Computed values

compound  space group  case  theory  remark  result
the aqueous cleavage of the Hf-O bond of Hf(OSiH3)2(OH)-OSiH3 (a cluster model of a silicate of Hf) by HF with H3O⁺  -  3 further explicit waters, etchant at 1 mol/L, its parts already together, a path on which the metal first binds the new group  ωB97M-V/SMD//B3LYP-D4  this method missed its lab check; includes the metal's uptake of water; the metal may hold too few waters; forms with a further bridge, which can be much lower, were left out  ΔG$_{RC}$ relative to isolated reactants (T = 25 °C) -73.7 kJ mol⁻¹; Gibbs energy of activation for TS1 measured from the separated reactants (Hf-F formation and H transfer, 25 °C) -45.4 kJ mol⁻¹; ΔG(INT1) at 25 °C relative to separated reactants (scissile bond intact, incoming non-water ligand coordinated to the metal) -86.0 kJ mol⁻¹; free energy of intermediate 2, with the bond unbroken and a new non-aqua ligand on the metal centre, relative to the isolated reactants at 25 °C -96.9 kJ mol⁻¹; ΔG(TS3, Hf–O cleavage) vs. separated reactants at 25 °C -74.5 kJ mol⁻¹; G$_{rel}$ of the product complex (25 °C, reference: infinitely separated reactants) -97.2 kJ mol⁻¹
Al2SiO5 on GaN(0001)  -  Ga atom (bonded to 4 N at 1.86 to 1.98 Å; 1.9 Å from the defect's centre; 1.7 Å into the GaN from the interface at the N face (000-1) of GaN) at an N dangling bond (backed by three Ga) (charge -1; 1.1 Å into the GaN from the interface at the N face (000-1) of GaN) in a stack  PBEsol ΔSCF on HSE06 geometries  atoms' shifts narrowly missed their lab check; one small model of the interface  change in the same atom's Ga 2p binding energy on introducing the defect -0.93 eV; initial-state term of ΔE$_{B}$(Ga 2p) relative to the same atom in the defect-free model -0.89 eV; final-state relaxation contribution to the Ga 2p BE shift vs. the same atom with no defect -0.04 eV
Al  Fm-3m  randomly placed Ta atoms on Al sites, 12.0 per 100 lattice sites  LDA on PBEsol geometries  -  Fermi-level DOS per atom 0.45 states/(eV atom)
amorphous In-Ga oxide (In:Ga = 2:1)  -  In atom (bonded to 5 O; 2.52 Å from the defect) at interstitial H (charge -1; as a hydroxyl; nearest metals Ga at 2.4 Å, In at 2.5 Å, In at 2.6 Å, In at 2.6 Å and In at 2.9 Å)  LAK on r2SCAN geometries  such values missed their lab check, which had only other elements; a learned potential made the glass; it may ionize in a larger cell; metals trap two of the electrons, and in HSE06 such forms are almost never as stable as charge +1  ¹¹⁵In nuclear quadrupole coupling constant (C_Q) 189 MHz
adsorbate-free hexagonal La$_{2}$O$_{3}$(0001)  -  F atom (bonded to 3 La of the surface; F-surface La 2.38 to 2.55 Å) of reacted NF3 (split into NO (with O from the slab, on La and O) and 3 × F (on La)), coverage 0.83 per nm²  PBEsol ΔSCF on r2SCAN+rVV10 geometries  not checked against measurements; other products may be lower; a little less sure, as it converged slowly  ΔBE(F 1s) vs. F bonded to N in NF$_{3}$(g) -5.64 eV
HF$_{2}$⁻-induced Si–Si cleavage of Si(OH)$_{3}$-SiF$_{3}$ in water (cluster model for Si)  -  3 further explicit waters, etchant at 1 mol/L, associative path  ωB97M-V/C-PCM//B3LYP-D4  this method missed its lab check  G$_{rel}$ of the product complex (25 °C, reference: infinitely separated reactants) -117.0 kJ mol⁻¹
tetragonal polymorph of ZrO$_{2}$ (P42/nmc) with 6.25% of its cation sites taken by Mg and 12.5% by Nb  -  stress-free, one quasi-random Zr26Nb4Mg2O64 cell  r2SCAN+rVV10  -  crystallographic density 5.941 g cm⁻³; effective frequency of the polar phonons 198 cm^-1
ZrO$_{2}$ + 6.25 at.% Y + 6.25 at.% Nb (cation basis), orthorhombic Pbca, antipolar  -  clamped to the polar phase's (001) plane at +2% biaxial strain, in its own lowest orientation, one quasi-random Zr28Y2Nb2O64 cell  r2SCAN+rVV10  -  ECN of O 3.4; average first-shell bond length of O 2.156 angstrom
hydroxylated ($\bar{1}$11) surface of monoclinic ZrO$_{2}$ with 4.5 bridging OH groups per nm²  -  C atom (bonded to 2 H, C and Ga; C-C 1.52 Å, C-Ga 2.03 Å) of intact adsorbed GaEt3, coverage 0.75 per nm²  HSE06 ΔSCF on r2SCAN+rVV10 geometries  its lab check passed, but had no case like this; a bond of the surface opens  binding energy E$_{b}$ of the carbon 1s level with respect to the vacuum level of the surface without adsorbates (calibrated to one measured line) 288.39 eV
V_N + F near the HfO$_{2}$/GaN(0001) interface  -  1.5 Å into the GaN from interface 1, the Ga face, (0001), of GaN against HfO2  HSE06  one site in one model  net magnetic moment (spin only) in charge state +2 0.00 μB; nearest-neighbour distance of the F atom (F–Ga), q = +2 1.954 angstrom; IAO charge on the fluorine atom (q = +2) -0.45 e
Ir  Fm-3m  Bi on Ir's site  optB86b-vdW on r2SCAN geometries  not checked against measurements  solution energy of Bi relative to bulk Bi 2.78 eV
gas-phase conversion of Al(CH$_{3}$)$_{2}$Cl to Al(CH$_{3}$)BrCl via protonolysis by HBr with release of CH$_{4}$  -  -  r2SCAN-D4//ωB97X-D3(BJ)  the same calculation in ωB97M-V missed its lab check on activation energies  activation enthalpy at 298 K relative to the separated reactants on the singlet surface -12.7 kJ mol⁻¹
vacancy-compensated layered hexagonal GaN (buckling fixed at zero, 18.8 cation% Mg, 6.25% of N sites vacant)  -  stress-free, one quasi-random Ga39Mg9N45 cell  r2SCAN+rVV10  -  ECN of Ga 3.9; average first-shell bond length of Ga 1.970 angstrom; ECN of Mg 3.7; average first-shell bond length of Mg 2.052 angstrom; ECN of N 4.0; average first-shell bond length of N 1.981 angstrom
CoSi2  Fm-3m  interstitial H, another low site, H next to 2 Si and 2 Co, 1.33 Å from the nearest ideal Si site  r²SCAN  rough, from a coarse k-mesh  Ω$_{rel}$ 3.5 Å3
gas-phase conversion of Hf(NH$_{2}$)I$_{3}$ to Hf(NH$_{2}$)$_{2}$I$_{2}$ via protonolysis by NH$_{3}$ with release of HI  -  -  ωB97M-V//ωB97X-D3(BJ)  this method missed its lab check on activation energies; the saddle lies below the separated products  activation enthalpy at 298 K relative to the separated reactants on the singlet surface 59.2 kJ mol⁻¹
reactant complex of the gas-phase reaction Ru(cyclo[CHCHCHCHN])(EtCp) + Si(NH2)4 → Ru(cyclo[CHCHCHCHN])(NH2) + Si(NH2)3(cyclo[C(CH2CH3)CHCHCHCH])  -  singlet; second reactant: a molecular model of an amino group; surface modeled: silicon nitride  ωB97X-D3(BJ)  -  scissile Ru–C bond distance 2.15 angstrom; Ru-C MBO (bond broken on reaction) 2.54; scissile Si–N bond distance 1.72 angstrom; Si-N MBO (bond broken on reaction) 1.15; ruthenium–nitrogen distance for the bond that the reaction forms 4.07 angstrom; Ru-N MBO (bond formed on reaction) 0.00